With r2SCAN+U+rVV10, we obtain for Hg3VSe2F6 [C2/m] a number of 2p electrons per fluorine atom in filled states of 5.6 and a F 2p-band center vs. VBM (occupied states) of -4.09 eV. Calculations on ZnFeSnF6 [C2] with r2SCAN+U yield a number of 3d electrons per zinc atom in filled states of 10, a Zn 3d-band center vs. VBM (occupied states) of -5.44 eV, a number of 3d electrons per iron atom in filled states of 6.1, a Fe 3d-band center vs. VBM (occupied states) of -3.24 eV, a number of 5s electrons per tin atom in filled states of 1.9 and a Sn 5s-band center vs. VBM (occupied states) of -4.12 eV. With r2SCAN meta-GGA, we obtain for NbVMo [I4mm] a number of 4d electrons per niobium atom in filled states of 4.3, an occupied Nb 4d band center relative to the Fermi level of -1.97 eV, a number of 3d electrons per vanadium atom in filled states of 3.9, an occupied V 3d band center relative to the Fermi level of -1.42 eV, a number of 4d electrons per molybdenum atom in filled states of 5.3 and an occupied Mo 4d band center relative to the Fermi level of -2.05 eV. Calculations on C13H14Co [Pc] with r2SCAN+rVV10 yield a number of 3d electrons per cobalt atom in filled states of 7.6, a Co 3d-band center vs. VBM (occupied states) of -2.40 eV, a number of 2p electrons per carbon atom in filled states of 3.1, a C 2p-band center vs. VBM (occupied states) of -7.09 eV, a number of 1s electrons per hydrogen atom in filled states of 0.6 and a H 1s-band center vs. VBM (occupied states) of -7.63 eV. With r2SCAN meta-GGA, we obtain for KBaGaF6 [P312] a number of 4p electrons per gallium atom in filled states of 0.5, a Ga 4p-band center vs. VBM (occupied states) of -2.41 eV, a number of 2p electrons per fluorine atom in filled states of 5.7 and a F 2p-band center vs. VBM (occupied states) of -0.99 eV. Calculations on UFe6Ga6 [Immm] with r2SCAN meta-GGA yield a number of 4s electrons per gallium atom in filled states of 1.1, an occupied Ga 4s band center relative to the Fermi level of -6.60 eV, a number of 4p electrons per gallium atom in filled states of 2.3 and an occupied Ga 4p band center relative to the Fermi level of -3.57 eV. With r2SCAN meta-GGA, we obtain for Ti5Re24 [I-43m] a number of 3d electrons per titanium atom in filled states of 2.8, an occupied Ti 3d band center relative to the Fermi level of -2.24 eV, a number of 5d electrons per rhenium atom in filled states of 5.9 and an occupied Re 5d band center relative to the Fermi level of -3.41 eV. Calculations on Cu3Cr(PO4)4 [Pm] with r2SCAN+U yield a number of 2p electrons per oxygen atom in filled states of 5.0 and an O 2p-band center vs. VBM (occupied states) of -3.36 eV. With r2SCAN+U, we obtain for CaVSi2O6 [C2/c] a number of 3d electrons per vanadium atom in filled states of 3.5, a V 3d-band center vs. VBM (occupied states) of -0.91 eV, a number of 3p electrons per silicon atom in filled states of 0.9, a Si 3p-band center vs. VBM (occupied states) of -7.74 eV, a number of 2p electrons per oxygen atom in filled states of 5.2 and an O 2p-band center vs. VBM (occupied states) of -5.97 eV. With r2SCAN meta-GGA, we obtain for Ni2Pt3 [P-1] a number of 3d electrons per nickel atom in filled states of 8.7, an occupied Ni 3d band center relative to the Fermi level of -2.22 eV, a number of 5d electrons per platinum atom in filled states of 9.0 and an occupied Pt 5d band center relative to the Fermi level of -3.64 eV. Calculations on La4SnSb2 [I-42d] with r2SCAN+rVV10 yield a number of 5d electrons per lanthanum atom in filled states of 2.1, an occupied La 5d band center relative to the Fermi level of -2.01 eV, a number of 4f electrons per lanthanum atom in filled states of 0.1, an occupied La 4f band center relative to the Fermi level of -1.60 eV, a number of 5s electrons per tin atom in filled states of 1.3 and an occupied Sn 5s band center relative to the Fermi level of -7.03 eV. Calculations on ZrTiCoPd [P4mm] with r2SCAN meta-GGA yield a number of 4d electrons per palladium atom in filled states of 9.2 and an occupied Pd 4d band center relative to the Fermi level of -3.81 eV. Calculations on C12H23BrO3 [P-1] with r2SCAN+rVV10 yield a number of 4p electrons per bromine atom in filled states of 5.1 and a Br 4p-band center vs. VBM (occupied states) of -1.33 eV. Calculations on IrPtZn4Ge2 [P-6m2] with r2SCAN meta-GGA yield a number of 4s electrons per germanium atom in filled states of 1.6, an occupied Ge 4s band center relative to the Fermi level of -9.64 eV, a number of 4p electrons per germanium atom in filled states of 3.3 and an occupied Ge 4p band center relative to the Fermi level of -4.47 eV. Calculations on PbFe2Cl6 [C2/c] with r2SCAN+U+rVV10 yield a number of 6s electrons per lead atom in filled states of 2.0, a Pb 6s-band center vs. VBM (occupied states) of -6.67 eV, a number of 6p electrons per lead atom in filled states of 1.2, a number of 3d electrons per iron atom in filled states of 6.2, a Fe 3d-band center vs. VBM (occupied states) of -3.58 eV and a number of 3p electrons per chlorine atom in filled states of 5.6. Calculations on pentascandium octachloride [C2/m] with r2SCAN+rVV10 yield a number of 3d electrons per scandium atom in filled states of 1.7, an occupied Sc 3d band center relative to the Fermi level of -2.98 eV, a number of 3p electrons per chlorine atom in filled states of 5.4 and an occupied Cl 3p band center relative to the Fermi level of -6.38 eV. With r2SCAN+U, we obtain for NaPuCl5 [C2/c] a number of 6d electrons per plutonium atom in filled states of 2.2, a number of 5f electrons per plutonium atom in filled states of 4.8, a Pu 5f-band center vs. VBM (occupied states) of -1.74 eV, a number of 3p electrons per chlorine atom in filled states of 5.4 and a Cl 3p-band center vs. VBM (occupied states) of -1.49 eV. With r2SCAN+rVV10, we obtain for C12H26Cl2N2O4Pd [P-1] a number of 2p electrons per nitrogen atom in filled states of 3.7, a N 2p-band center vs. VBM (occupied states) of -5.99 eV, a number of 1s electrons per hydrogen atom in filled states of 0.7, a H 1s-band center vs. VBM (occupied states) of -5.63 eV, a number of 4d electrons per palladium atom in filled states of 8.8 and a Pd 4d-band center vs. VBM (occupied states) of -1.37 eV. With r2SCAN meta-GGA, we obtain for Sc9Zr4Al11 [Cmmm] a number of 3d electrons per scandium atom in filled states of 1.9, an occupied Sc 3d band center relative to the Fermi level of -1.58 eV, a number of 4d electrons per zirconium atom in filled states of 3.3, an occupied Zr 4d band center relative to the Fermi level of -1.56 eV, a number of 3p electrons per aluminum atom in filled states of 2.4 and an occupied Al 3p band center relative to the Fermi level of -2.52 eV. With r2SCAN meta-GGA, we obtain for La2Mg6Ag [C2/m] a number of 5d electrons per lanthanum atom in filled states of 3.1, an occupied La 5d band center relative to the Fermi level of -1.19 eV, a number of 4f electrons per lanthanum atom in filled states of 0.1, an occupied La 4f band center relative to the Fermi level of -0.81 eV, a number of 4d electrons per silver atom in filled states of 9.9 and an occupied Ag 4d band center relative to the Fermi level of -5.34 eV. With r2SCAN meta-GGA, we obtain for LaRuSi [P4/nmm] a number of 3p electrons per silicon atom in filled states of 2.7 and an occupied Si 3p band center relative to the Fermi level of -3.06 eV. With r2SCAN+rVV10, we obtain for RbAgReBr6 [P-31c] a number of 4p electrons per bromine atom in filled states of 5.4 and a Br 4p-band center vs. VBM (occupied states) of -2.45 eV. With r2SCAN+rVV10, we obtain for C18H17NO4 [P21] a number of 2p electrons per carbon atom in filled states of 2.7, a C 2p-band center vs. VBM (occupied states) of -4.94 eV, a number of 1s electrons per hydrogen atom in filled states of 0.7, a H 1s-band center vs. VBM (occupied states) of -5.53 eV, a number of 2p electrons per oxygen atom in filled states of 4.4 and an O 2p-band center vs. VBM (occupied states) of -4.24 eV. With r2SCAN+rVV10, we obtain for C15H11BrO3S [P-1] a number of 2p electrons per carbon atom in filled states of 2.8, a C 2p-band center vs. VBM (occupied states) of -4.59 eV, a number of 1s electrons per hydrogen atom in filled states of 0.7, a H 1s-band center vs. VBM (occupied states) of -5.36 eV, a number of 2p electrons per oxygen atom in filled states of 4.6 and an O 2p-band center vs. VBM (occupied states) of -4.06 eV. With r2SCAN meta-GGA, we obtain for Y2Cu3AuAl4 [P-4m2] a number of 3p electrons per aluminum atom in filled states of 2.5 and an occupied Al 3p band center relative to the Fermi level of -2.89 eV. With r2SCAN meta-GGA, we obtain for Rh2SbTe [P-6m2] a number of 4d electrons per rhodium atom in filled states of 8.4, an occupied Rh 4d band center relative to the Fermi level of -2.74 eV, a number of 5s electrons per antimony atom in filled states of 1.6, an occupied Sb 5s band center relative to the Fermi level of -10.17 eV, a number of 5p electrons per antimony atom in filled states of 3.1 and an occupied Sb 5p band center relative to the Fermi level of -4.02 eV. With r2SCAN+rVV10, we obtain for AgW2O2F9 [P2/c] a number of 2p electrons per fluorine atom in filled states of 5.5 and a F 2p-band center vs. VBM (occupied states) of -3.87 eV. Calculations on RbAs2F7 [P1] with r2SCAN meta-GGA yield a number of 4p electrons per rubidium atom in filled states of 6.0, a Rb 4p-band center vs. VBM (occupied states) of -7.95 eV, a number of 4s electrons per arsenic atom in filled states of 1.5, an As 4s-band center vs. VBM (occupied states) of -6.29 eV, a number of 4p electrons per arsenic atom in filled states of 1.3 and an As 4p-band center vs. VBM (occupied states) of -3.92 eV. With r2SCAN+U+rVV10, we obtain for Mn(N2H5)Cl3·2H2O [P21/c] a number of 2p electrons per nitrogen atom in filled states of 3.8, a N 2p-band center vs. VBM (occupied states) of -7.36 eV, a number of 1s electrons per hydrogen atom in filled states of 0.4, a H 1s-band center vs. VBM (occupied states) of -7.76 eV, a number of 3d electrons per manganese atom in filled states of 5.2 and a Mn 3d-band center vs. VBM (occupied states) of -2.20 eV. With r2SCAN meta-GGA, we obtain for Pd2SnBi [Pmmn] a number of 4d electrons per palladium atom in filled states of 9.3, an occupied Pd 4d band center relative to the Fermi level of -3.35 eV, a number of 5s electrons per tin atom in filled states of 1.5, an occupied Sn 5s band center relative to the Fermi level of -7.55 eV, a number of 5p electrons per tin atom in filled states of 2.4 and an occupied Sn 5p band center relative to the Fermi level of -3.23 eV. Calculations on Dy2Te4SO14 [P-1] with r2SCAN meta-GGA yield a number of 5d electrons per dysprosium atom in filled states of 1.1, a Dy 5d-band center vs. VBM (occupied states) of -3.20 eV, a number of 5s electrons per tellurium atom in filled states of 1.4, a Te 5s-band center vs. VBM (occupied states) of -7.86 eV, a number of 5p electrons per tellurium atom in filled states of 1.9 and a Te 5p-band center vs. VBM (occupied states) of -4.05 eV. Calculations on Fe(C4H4N8)(SCN)2·2H2O [P-1] with r2SCAN+rVV10 yield a number of 3d electrons per iron atom in filled states of 6.5, a Fe 3d-band center vs. VBM (occupied states) of -0.99 eV, a number of 2p electrons per carbon atom in filled states of 2.2, a C 2p-band center vs. VBM (occupied states) of -6.12 eV, a number of 2p electrons per oxygen atom in filled states of 5.0 and an O 2p-band center vs. VBM (occupied states) of -6.26 eV.